Computed values

| crystal | space group | method | remark | formation energy from the elements [eV per atom] |
|---|---|---|---|---|
| MoSbF6 | P-3, no. 147 | DFT-r2SCAN | not the ground state; doubtful: it includes the strain energy of another functional's geometry | -2.5 |